We ran PBE0-D3(BJ)//ωB97X-D3(BJ) on the gas-phase dissociation GaH3(OMe2) → GaH2(OMe2) + H (remark: not checked against measurements) and found that its bond dissociation energy at 0 K is 3.38 eV.

When vapor-phase GeF(NH2)2 splitting into neutral GeF(NH2) and NH2 fragments is calculated with B2GP-PLYP-D3(BJ)//ωB97X-D3(BJ) (remark: not checked against measurements), the bond dissociation energy at 0 K is 1.36 eV.

We ran HSE on a nearest-neighbor O_C–N_C pair in 4H-carborundum (minimum-energy configuration at every charge state) (remark: not checked against measurements) and found that its change in formation energy at a hydrostatic volume change of -1.5% (charge +1, Fermi level at the valence band top) is 14 meV, its change in formation energy at a hydrostatic volume change of +1.5% (charge +1, Fermi level at the valence band top) is -17 meV, its change in formation energy at -2% biaxial strain in the (001) plane (charge +1, Fermi level at the valence band top) is 97 meV, its change in formation energy at +2% biaxial strain in the (001) plane (charge +1, Fermi level at the valence band top) is -40 meV, its change in formation energy at -1% strain under uniaxial stress along [100] in the most favourable orientation (charge +1, Fermi level at the valence band top) is -23 meV and its change in formation energy at +1% strain under uniaxial stress along [100] in the most favourable orientation (charge +1, Fermi level at the valence band top) is -146 meV.

We ran PBEsol (partly with r²SCAN force constants) + T-matrix and Boltzmann transport on the Ir_Ga defect in wurtzite gallium mononitride (defects of charge +2, no scattering by free electrons or holes, mean over crystal directions) (remark: the same calculation in r2SCAN missed its lab check on dopants that give free carriers; the defect's scattering is probably a little low; from a small supercell, whose images affect the defect strongly) and found that its threshold defect concentration (lowering the lattice thermal conductivity at 300 K by 10%) is 2.4e+18 cm⁻³ and its threshold defect concentration (lowering the lattice thermal conductivity at 300 K by 50%) is 4.3e+19 cm⁻³.

We ran r²SCAN+rVV10 on MoOCl4 adsorbed on hydroxylated m-HfO2(-111), 2.3 terminal + 2.3 bridging OH nm⁻² (molecular adsorption, coverage 0.76 nm⁻²) (remark: partly dissociated, with a bond stretched by over 18%; a bond of the surface opens) and found that its net Bader charge on the adsorbate is -0.44 e and its vacuum level shift on adsorption is 0.59 eV.

We ran RPBE on the Fe_Si defect in tetragonal moly disilicide (MoSi2) (I4/mmm, No. 139) and found that its local magnetic moment of the Fe defect atom along the cell's is 2.95 μB.

When an extra Sr atom in fluorosilicate glass (SiOF) with 7% F (charge +2, mean over cells) is calculated with DD-PBE0 on r²SCAN geometries (remark: not checked against measurements; the glass is a bond-switching model), the barrier to migrate 10 Å from its lowest site is 0.92 eV.

When the reaction Ti(CH2)Cl3* → TiCl3* + CH2* on Al-terminated Al3Ti(110) is calculated with harmonic transition-state theory on r²SCAN+rVV10//rev-vdW-DF2 (remark: the same calculation in rev-vdW-DF2 missed its lab check on barriers; may include the slab's own magnetism), the log10 of the backward rate constant in s⁻¹ (300 °C, per site at unit coverages) is 6.0.